| formula | symmetry | system | theory | remark | result |
|---|---|---|---|---|---|
| tetragonal Hg₂ZnS₃ | I-4m2, No. 119 | - | PBE | - | heat of formation -0.4 eV atom⁻¹ |
| hexagonal BaHgBi | P6₃/mmc, No. 194 | pressurized to 1 GPa | SevenNet-0 (machine-learned potential) | doubtful: it relaxed to a cell whose proportions differ from the given one's by over 8% | volume 36 Å³/atom |
| orthorhombic HfZr₂TiO₈ | Amm2, No. 38 | pressurized to 8 GPa | MACE-MPA-0 (machine-learned potential) | - | volume 11 Å³/atom |
| hexagonal Cs₃AuSe | P6₃/mmc, No. 194 | with the lattice vectors of Cs₃AuS | r2SCAN | - | mean nearest-neighbor separation 3.488 Å; average distance from the Se site to its 6 nearest neighbors 3.320 Å |
| rhombohedral Ga₂PSb | R3m, No. 160 | - | PBE | - | volume 25 Å³/atom |
| trigonal Sn₃S₂Se₄ | P3m1, No. 156 | - | r2SCAN+D3(BJ) | - | volume 25 Å³/atom |
| trigonal HfZrTiN₃ | P3m1, No. 156 | - | PBEsol | - | volume 11 Å³/atom |
| Ga2PAs | R3m | on the lattice of In2PAs | GFN1-xTB (tight binding) | without LO-TO splitting | ω_max(Γ) 235 cm-1 |